Crystal; Symmetry; System; Theory; Remark; Result
B/P co-doped amorphous silica (3 B and 2 P per 14 Si, Si28B6P4O75 supercell); -; reaction B-O + H2O → B-OH + H-O of one molecule with one B-O bond, at one 1.37 Å bond between the attacked B (bonded to 3 O) and the leaving O (bonded to 1 B and 1 Si, bond angle 123°), selected for its low transition state; PBE0-D3(BJ) on r2SCAN+rVV10 geometries; "barely checked against measurements; the glass is a bond-switching model; probably about 0.2 eV too low, to judge by coupled cluster on molecules"; "TS energy (relative to the isolated molecule and bare glass) 0.51 eV; Ea (from the molecule's lowest state next to the bond) 1.21 eV"
amorphous SiO2 with 4.1 OH per nm²; -; "reaction O-H* + Mo(cht)(CO)3 → O-Mo(CO)3(cht·H)* (Mo(cht)(CO)3 = tricarbonyl(cycloheptatriene)molybdenum) at a full inhibitor layer of (dimethylamino)trimethylsilane (bound by SiMe3(NMe2) + H* → SiC3H9* + C2H7N; 2.8 per nm²), less one molecule per cell,, 1.45 nm² cell, gas at 10 Pa"; transition-state theory on r2SCAN+rVV10; "not checked against measurements; from a constrained structure, not a true saddle; one patch of a glass that a learned potential made; the slab has a lower form; with estimated vibrations"; "Arrhenius activation energy referenced to the adsorbed state at 250 °C 1.32 eV; log10 of the prefactor of the reaction from the adsorbed state in s⁻¹ at 250 °C 12.6; log10 of the surface reaction rate constant relative to the adsorbed state, k in s⁻¹, T = 250 °C -0.1; log10 kr (reverse reaction, kr in s⁻¹) at 250 °C 4.8; log10 of the forward turnover frequency in s⁻¹ at 250 °C, neglecting the reverse reaction -7.7"
ZrAl3-type Pd3Tl; -; structure optimized with r2SCAN; PBEsol + Boltzmann transport with a constant mean free path; the same calculation in r2SCAN missed its lab check; "ordinary low-field Hall coefficient RH for B ∥ a at 295 K (negative for electrons) 23.7 ×10⁻¹⁰ m³/C; low-field ordinary RH (295 K, H ∥ c) -4.89 ×10⁻¹⁰ m³/C; orientation-averaged normal Hall coefficient at 295 K (low field, negative for n-type conduction) 14.2 ×10⁻¹⁰ m³/C"
Nb; Im-3m, no. 229; interstitial boron, ground-state configuration along the migration path; DFT (r2SCAN); the same calculation in PBEsol missed its lab check; relaxation volume ΔV_rel 11.2 Å3
Cu(111) (clean surface); -; N atom (bonded to 2 H and N, and to Cu of the surface) of intact adsorbed Me2NNH2, 1.14 nm⁻² coverage; r2SCAN on r2SCAN+rVV10 geometries; -; "net Bader charge of the nitrogen atom in the ground state -0.81 e; Bader charge on N in the core-hole state, including the charge of the hole -0.99 e; increase in the adsorbate's Bader electron population with the core hole (an overestimate of the charge transfer) 0.50"
surface reaction SiHF_ads → SiF_ads + H_ads on single-crystal Rh(111); -; -; harmonic transition-state theory on r2SCAN+rVV10//rev-vdW-DF2; "the same calculation in rev-vdW-DF2 missed its lab check on barriers; the saddle is mainly another motion than the bond's breaking; the slab's lower magnetic state isn't used"; "log10(k1/s⁻¹), forward step, T = 200 °C 12.3; log10(k1/s⁻¹), forward step, T = 300 °C 12.3; log10(k1/s⁻¹), forward step, T = 400 °C 12.3; log10 kb (s⁻¹ per site, unit coverages) at 300 °C 3.4"
reaction of H3O⁺(aq) with the GaSb model cluster GaCl2(H2O)-SbH2 that hydrolyzes the Ga–Sb bond; -; hydrolysis reaction, 3 additional explicit waters, etchant concentration 1 mol/L; r2SCAN-D4/SMD//B3LYP-D4; "this method missed its lab check; the change with temperature is unreliable; the metal has fewer neighbors than in many solids, so may react far more easily than its film; the metal may hold too few waters; ωB97M-V's barriers on metals are below measured ones"; "per-bond log10 TST rate (rate in s⁻¹) for 1 M etchant at T = 80 °C -0.3; per-bond log10 TST rate (rate in s⁻¹) for 1 M etchant at T = 160 °C 0.3"
Al(N(CH3)2)2(Me-amd)* → Al(N(CH3)2)(Me-amd)* + N(CH3)2* on the Al/Sc-terminated Al3Sc(111) surface; -; Me-amd: N,N'-dimethylacetamidinate; rev-vdW-DF2; this method puts whole depositions too far uphill; reaction energy with each species adsorbed separately -0.40 eV
diamond cubic Si; Fd-3m; interstitial Fe next to interstitial H, charge 0, spin 3/2, about Cs symmetry, nucleus: Fe with 9 Si at 2.39 to 2.88 Å, part of the defect and with the most spin; hybrid DFT (HSE06); "transition-metal guests' couplings missed their lab check; the orbital term is left out, and may be large"; "⁵⁷Fe isotropic HFC constant -14.0 MHz; anisotropic ⁵⁷Fe hyperfine coupling constant b (A∥ = a + 2b) -2.64 MHz"
TaNi2TeSe; Pnma, no. 62; geometry optimized at the r²SCAN level, axis convention b < a < c; LAK; without dispersion, so weakly bound layers or chains may lie too far apart; average carrier speed at the Fermi level 3.73 ×10⁵ m/s
surface dissociation step NH2N* + * → NHN* + H* on Hf/N-terminated HfN(100); -; -; optB88-vdW//rev-vdW-DF2; "the same calculation in rev-vdW-DF2 missed its lab check; the program warned about an electronic state"; energy barrier for the surface reaction from the adsorbed initial state 0.73 eV
reaction CH3OH* + Br* → CH3O* + HBr* on the Mo(110) surface; -; -; harmonic transition-state theory on optB88-vdW//rev-vdW-DF2; the same calculation in rev-vdW-DF2 missed its lab check on barriers; "log10 of the site-normalized forward rate constant in s⁻¹ at unit coverages, 200 °C 0.3; log10 of the site-normalized forward rate constant in s⁻¹ at unit coverages, 300 °C 2.4; log10 of the site-normalized forward rate constant in s⁻¹ at unit coverages, 400 °C 3.9; log10 kb (s⁻¹ per site, unit coverages) at 300 °C 10.1"
chd adsorbed on Ru/Si-terminated CsCl-type RuSi(110); -; chd: 1,3-cyclohexadiene; detailed balance with unit sticking on optB88-vdW//rev-vdW-DF2; the same calculation in rev-vdW-DF2 missed its lab check on binding energies; "log₁₀ of the desorption rate coefficient in s⁻¹ at 200 °C 3.9; log₁₀ of the desorption rate coefficient in s⁻¹ at 300 °C 6.4; log₁₀ of the desorption rate coefficient in s⁻¹ at 400 °C 8.1"
bimolecular gas-phase exchange MoO2Br2 + Zn(C2H5)2 → MoO2(C2H5)Br + Zn(C2H5)Br; -; -; PBE0-D3(BJ)//ωB97X-D3(BJ); not checked against measurements; ΔH_rxn at 298 K -62.6 kJ/mol
an extra La atom in amorphous Al2SiO5; -; mean over cells' lowest sites; DFT (r2SCAN); "not checked against measurements; a learned potential made the glass; a charge between them is left out, as it didn't stay on the guest"; transition level (+3/+1) above Ev 3.20 eV
the gas-phase ion-pair formation e⁻ + CHF2CF2CH2F → CHF2CF2CHF⁺ + H⁻ + e⁻; -; parent molecule: 1,1,2,2,3-pentafluoropropane; PBE0-D3(BJ)//ωB97X-D3(BJ); not checked against measurements; thermodynamic threshold energy at 0 K 12.74 eV
InGaZnO4 (amorphous); -; "O atom (bonded to 3 In; 2.87 Å from the defect) at interstitial H (charge -1; as H on metal; nearest metals Zn at 1.6 Å, In at 2.0 Å, Zn at 2.5 Å, Zn at 2.5 Å and Ga at 3.0 Å)"; LAK on r2SCAN geometries; "such values missed their lab check; a learned potential made the glass; usually not the lowest form at this charge"; NQCC C_Q for ¹⁷O 3.10 MHz
Ru(0001) (clean surface); -; "surface Ru atom (bonded to 9 Ru, and to O of the adsorbate; 0.1 Å above the adsorbate-free surface's top heavy atom; one of 4 alike) beside reacted O2 (split into 2 × O (on Ru)), 0.99 nm⁻² coverage"; r2SCAN on r2SCAN+rVV10 geometries; other products may be lower; "net Bader charge of the ruthenium atom in the ground state 0.23 e; Bader charge on Ru in the core-hole state, including the charge of the hole -0.08 e; max–min spread in initial-state Ru 3d5/2 chemical shifts among like atoms 0.07 eV"
intermediate in the aqueous oxidation of the Si-Ge bond of SiH2(OH)-Ge(GeH3)3 (a cluster model of SiGe) by HO2⁻; -; "3 further explicit waters, etchant at 1 mol/L, multistep oxidation; at this point: adduct"; B3LYP-D4/C-PCM; -; Si–Ge distance to the leaving group 2.618 angstrom
gaseous Mo(CO)2(PH3); -; name: dicarbonyl(phosphine)molybdenum; B2GP-PLYP-D3(BJ)//ωB97X-D3(BJ); not checked against measurements; "VIE 7.56 eV; electron affinity (vertical) 0.94 eV; electron affinity E(optimized neutral) − E(optimized anion) 1.04 eV; first VDE of the corresponding monoanion 1.03 eV"
I–Tl pair (neutral atoms, isolated); -; for the lowest-energy unrestricted determinant found; scalar-relativistic CCSD(T); unlike r2SCAN's; "difference between the numbers of majority- and minority-spin electrons at 0.7 Å 0.00; difference between the numbers of majority- and minority-spin electrons at 0.9 Å 2"
amorphous HfO2 film surface with an areal OH density of 6.7/nm²; -; "reaction O-H* + Ru(EtCp)2 → O-Ru(EtCp)* + EtCpH (Ru(EtCp)2 = bis(ethylcyclopentadienyl)ruthenium) at a full inhibitor layer of ethanol (bound by EtOH + OH* → C2H5O* + H2O; 5.9 per nm²), cell footprint 1.19 nm²"; r2SCAN+rVV10; "not checked against measurements; from a constrained structure, not a true saddle; one patch of a glass that a learned potential made"; "transition-state energy relative to the separated reactants 6.05 eV; barrier height measured from the adsorbed state 6.83 eV; transition-state energy difference between the inhibited and uninhibited surfaces (inhibited − uninhibited, each at its best site) 5.38 eV"
In-Ga-Zn oxide (amorphous, 1:1:4 metal atomic ratio); -; "Ga atom (neighbours O at 1.83, 1.85 and 1.87 Å; H at 1.61 Å; nearest metal Zn at 2.87 Å; 1.61 Å from the defect) at an O vacancy holding two H (charge 0; as two H on metals; the missing O was bonded to 2 Ga and 1 Zn; nearest metals Zn at 1.9 Å, Ga at 1.9 Å, Ga at 2.1 Å, Ga at 3.0 Å and Ga at 3.1 Å)"; LAK ΔSCF on r2SCAN geometries; "not checked against measurements; a learned potential made the glass; includes a lasting rearrangement of the glass"; Ga 2p XPS binding energy shift vs. the mean over Ga atoms in the defect-free film 0.10 eV
Ir(111) with a terrace F coverage of 8.8 nm⁻²; -; etch step *IrF4 + *F → IrF5(g) (the Ir is an adatom, and takes F from the terrace), simulation cell with a 1.02 nm² cross-section parallel to the surface; RPBE//r2SCAN+rVV10; "not checked against measurements; its electronic state is in doubt; the open-shell product is less sure"; desorption energy of the volatile product 0.99 eV
methyl-terminated OSG (SiCOH) with Me/Si ≈ 0.33 (Si30C10O55H30 cell); -; one CH4 molecule, in the limiting constriction of one cell, whose centre lies 1.74 Å from the nearest atom of the undistorted network, shortest contact 2.02 Å for H···H; rev-vdW-DF2 on r2SCAN+rVV10 geometries; "not checked against measurements; the glass is a bond-switching model"; "energy barrier for permeation from the gas phase to the highest saddle point on the most favourable path through the glass 0.11 eV; diffusion energy barrier ΔE_diff (top of the easiest pathway through the glass, with the lowest-energy site as zero) 0.38 eV"
bare (100) face of W; -; one impact of a neutral 8 eV He atom, 0° off-normal, 0 K slab, initial line of flight 1.27 Å from W in the top layer and 1.01 Å from W at z = 1.5 Å, depth z positive into the slab from the outermost host atom; r2SCAN molecular dynamics; one trajectory, not a mean; "potential energy gained by the system at time 0.7 fs 0.04 eV; potential energy gained by the system at time 4 fs 0.16 eV; potential energy gained by the system at time 7.4 fs 0.45 eV; potential energy gained by the system at time 10.8 fs 1.23 eV; potential energy gained by the system at time 14.7 fs 3.93 eV; potential energy gained by the system at time 15.6 fs 4.41 eV"
Hf0.5Zr0.5O2:Y (Pca2₁, 6.25% cation-site substitution, 1.56% of O sites vacant for charge balance); -; (111) film, biaxial strain ε = -1%, one quasi-random cation arrangement in a Hf15Zr15Y2O63 cell; DFT (r2SCAN); not checked against measurements; "mean static dielectric constant at fixed strain 22.9; film k value (static, out-of-plane, fixed strain) 23.2; mean electronic dielectric constant 4.80; static k value along the long a-axis at fixed strain 19.8; static dielectric constant along b at fixed strain 24.2; static dielectric constant along the polar c axis at fixed strain 24.6"
PtSi; Pnma, no. 62; unsupported Ø 0.44 nm nanowire with [001] axial orientation, made, 6 atoms per unit cell, composition Pt3Si3, T = 300 K, transport along the wire axis; RPBE on rescaled r2SCAN geometries; "not checked against measurements; partly reconstructed from the ideal cut"; "conductance in the ballistic limit (Fermi energy shifted by -0.2 eV) 0.245 G₀; conductance in the ballistic limit (Fermi energy shifted by -0.1 eV) 0.0060 G₀; conductance in the ballistic limit (Fermi energy shifted by +0.1 eV) 0.0030 G₀; conductance in the ballistic limit (Fermi energy shifted by +0.2 eV) 0.126 G₀"
an N vacancy near the interface of Si3N4 on the polar faces of Al0.25Ga0.75N; -; 1.8 Å into the amorphous Si3N4 from interface 2, the N face, (000-1), of Al0.25Ga0.75N against Si3N4, at a site bonded to 3 Si; hybrid DFT (HSE06); "one site in one model; this method missed its lab check; includes rebonding"; "vertical charge transition level above the Al0.25Ga0.75N VBM (charge +2 → +1) 3.39 eV; relaxation energy after the vertical transition from charge +2 to +1 1.47 eV; vertical charge transition level above the Al0.25Ga0.75N VBM (charge +1 → +2) 0.62 eV; relaxation energy after the vertical transition from charge +1 to +2 1.30 eV; mass-weighted structural difference between the equilibrium geometries in charge states +2 and +1 11.9 amu^½ Å"
aqueous [Al(C2H5NO2)(OH)(H2O)4]²⁺; -; "octahedral, singlet, ligand bound by 1 carboxyl O, protonated at amine N; ligand, in any protonation state: glycinate"; ωB97M-V/SMD//B3LYP-D4 with no outer waters; -; "HOMO energy -10.903 eV; LUMO energy (may be a diffuse state) 0.364 eV; solvation free energy (continuum model) -892.4 kJ/mol; μ about the COM 3.28 D"
transition state of the gas-phase reaction CH3C(O)OH + SiCl(OSiH3)3 → HCl + Si(OSiH3)3(OC(O)(CH3)); -; "singlet path; second reactant: a molecular model of a chloride; surface modeled: silica"; ωB97X-D3(BJ); -; "length of the breaking H–O bond 1.01 angstrom; MBO of the breaking H–O bond 0.83; length of the breaking Si–Cl bond 2.36 angstrom; MBO of the breaking Si–Cl bond 0.67; forming H–Cl bond length 1.96 angstrom; MBO of the forming H–Cl bond 0.20"
Ga2O3 (amorphous); -; "O atom (neighbours Ga at 1.84 Å (which has 4 O), Ga at 1.90 Å (5 O), Ga at 1.91 Å (5 O); 3.94 Å from the defect) at an O vacancy holding two H (charge 0; as two H on metals; the missing O was bonded to 3 Ga; nearest metals Ga at 1.7 Å, Ga at 1.9 Å, Ga at 2.1 Å, Ga at 2.9 Å and Ga at 3.2 Å)"; HSE06 ΔSCF on r2SCAN geometries; "not checked against measurements; a learned potential made the glass"; O 1s XPS binding energy shift vs. the mean over O atoms in the defect-free film 0.26 eV